AgLaSeTe (R3̄m); DFT-HSE06; computed energy gap 2.21 eV
Ti2MoCu6 (P6/mmm); MS2; mean atomic volume 12.8 Å^3/atom
CrFe2ZnN (P4/mmm); MACE-MPA-0 (machine-learned potential); lowest zone-centre optic mode frequency (negative when imaginary) 109.0 cm^-1
PdIr2Si2 (P-3m1); DFT-HSE06 (remark: without LO-TO splitting); maximum zone-center phonon frequency (no LO-TO splitting) 362 cm^-1
BiCs₂OF₅ (I4mm); evGW0@r²SCAN; computed lowest direct bandgap 5.607 eV
Cs2SrMnI6 (Fm-3m); MACE-MPA-0 (machine-learned potential); isotropic Poisson ratio (VRH) 0.299; longitudinal acoustic velocity (polycrystalline average) 2.696 km s⁻¹; shear sound speed (polycrystalline) 1.444 km s⁻¹; Debye temperature derived from elastic moduli 133.6 K
Ba₄Te₃S (Pm3̄m); DFT-PBEsol; computed energy gap 1.55 eV
Al₂WV₃C₂ (P3m1); DFT-PBEsol (remark: doubtful); c-axis resistivity due to electron-phonon scattering at 300 K 56.27 micro-ohm cm
MoTiCN (R3̄m), cell parameters taken from TiNbCN; N12; average DOS within approximately ±0.2 eV of the Fermi level 0.586 states/eV per atom
PbCaCl₂I₂ (P1̄); DD-PBE0; computed lowest direct bandgap 4.808 eV
Sn₂Si₃ (R3̄m); DFT (LDA); mean atomic volume 24.5 Å^3/atom
ZnLiNaSe₂ (Cm); DFT-r2SCAN; mean atomic volume 20.9 Å^3/atom
MgSc2Ta (Cmmm); PET-MAD-S 1.6 (machine-learned potential); ΔHf 0.04 eV atom⁻¹
AlHf₄B₂Te (P6̄m2), cell parameters taken from Hf₄AlC₂Te; DFT-PBEsol; computed energy gap 0.00 eV
BeMgSe₂ (I4̄2d); DFT-PBEsol (remark: without LO-TO splitting); maximum zone-center phonon frequency (no LO-TO splitting) 508 cm^-1
B1 indium phosphide, [111] axis strained uniaxially by -0.75%; r²SCAN-L; computed energy gap 0.00 eV [experiment: unstrained InP (phase not stated): band gap = 1.35 eV (direct, approximate)]
SnZrSSe₃ (P3m1), at p = 1 GPa; r²SCAN+D3(BJ)-ATM; mean atomic volume 24.6 Å^3/atom
In3AlP2As2 (Cmm2); r²SCANh; computed energy gap 1.55 eV
trigonal magnesium arsenide; DFT (LDA); computed energy gap 0.85 eV [experiment: Mg3As2 (cubic, Ia-3): band gap = 2.6 eV]
Ta3MoAsP3 (Amm2); WC; average DOS within approximately ±0.2 eV of the Fermi level 0.375 states/eV per atom
MgZnSi (F-43m), on the lattice of MgZnGa; DFT-PBEsol; average DOS within approximately ±0.2 eV of the Fermi level 0.189 states/eV per atom; Fermi velocity averaged over the Fermi surface 7.746 10⁵ m/s; Drude plasma energy ħω_p averaged over directions 3.972 eV; orientationally averaged ρλ figure of merit 24.86 10⁻¹⁶ Ω m²
stannite Cu2HgGeS4 (I-42m), -1% biaxial strain in the (110) plane; PET-OMAD-S (machine-learned potential); ΔE vs. the undeformed cell 1.501 meV atom⁻¹; direction-averaged in-plane stress σip (positive for tension) -1.254 GPa
Zr₃Cd₂O₈ (C2/m), [001] axis strained uniaxially by -2.4%; HISS+SOC; computed lowest direct bandgap 5.959 eV
YTi2N3 (P-3m1); DFT-HSE06; computed energy gap 0.00 eV